r2SCAN meta-GGA gives VFe4AlSi2 (R-3m) an E above hull of 0.0 meV per atom, a cohesion energy of 4.89 eV/atom and a ρ_calc of 6.95 g/cc.
r2SCAN+U+rVV10 gives CsCo2PdBr8 (R-3) a ΔEf of -0.75 eV/atom.